amorphous SiO₂ surface with 1.4 free OH/nm², etch step (*O)SiF3 + HF(g) → *OH + SiF4(g) (HF breaking the last Si-O back bond, with a neighbouring group of the surface as the proton's relay; once the site has reacted with 2 HF), surface Si with pre-reaction bonds to F of 1.56, 1.57 and 1.58 Å and to O of 1.59 Å, of which the 1.59 Å one breaks, lateral cell area 1.45 nm² | HSE06-D3(BJ)//r²SCAN+rVV10 with a CCSD(T) cluster correction (remark: r2SCAN+rVV10 missed its lab check on barriers; a lower path may exist; one patch of a glass that a learned potential made; one site of one small amorphous model; the surface is metastable, as it has a lower form) | E_a (from the adsorbed state): 2.15 eV | TS energy relative to isolated reactants: 1.75 eV | E_a,rev (from adsorbed products): 1.98 eV
aqueous cleavage of the Si-Cl bond of Si(OSiH3)(OH)2-Cl (a cluster model of SiO2 with leftover Cl) by F⁻, 1 M etchant, 3 more waters treated explicitly, associative channel | LC-ωPBE-D3(BJ)/SMD//B3LYP-D4 (remark: this method missed its lab check) | maximum Gibbs energy rise from the reactants or any minimum to a later transition state at 25 °C: 35.1 kJ/mol | log10 of the pseudo-first-order Eyring rate constant per bond in s⁻¹ at 25 °C and 1 mol/L etchant: 6.7